DFT results

ordered SrTa0.5Nb0.5NO2 in P4cc by r²SCAN → configurational energy (I4 ordering taken as zero) -1.327 meV/atom